Simulation summary

Q: What does r2SCAN+D3(BJ) give for As2S3 [Pnma]?
A: The cell length a is 11.18 angstrom, the b is 3.533 angstrom and the c-axis length is 11.08 angstrom.

Q: What does vdW-DF-cx give for Sb substituting for Se (site 2 of 10) in a sheet of Hf3ZrTiSe10 (1 in 20) (remark: doubtful)?
A: The work function φ is 5.6 eV.

Q: What does PET-OMat-S (machine-learned potential) give for the SnPd2Se3 (0001) surface [P-3m1] (5.0 Å thick film)?
A: The E_surf is 0.3 J/m^2.

Q: What does DFT (r2SCAN) give for the MgCsBr3 (10-10) surface [P63/mmc] (6.5 Å thick film)?
A: The ionization potential is 6.1 eV.

Q: What does rMS-RPBEl give for GaNi2AgF8 [Cmmm]?
A: The maximum local spin moment is 1.746 Bohr magnetons.

Task: estimate the DFT (PBEsol) result for ordered ZrTe1.5Se0.5 [Cm].
Answer: mean bond length at the Te site for 6-fold coordination 3.084 angstrom and mean bond length at the Se site for 6-fold coordination 2.952 angstrom

Q: What does MS0 give for a neutral vacant oxygen site (VO) in Ag3O [P-31m] (simulation box of 24 atoms)?
A: The near-Fermi-level density of states (DOS, window half-width ≈ 0.4 eV) is 0.145 states/eV per atom.

Q: What does vdW-DF3-opt2 give for rhodium substituting for silicon (RhSi) in CaF2-type CoSi2 (substitution level 1/16)?
A: The substitution energy is 0.7 eV.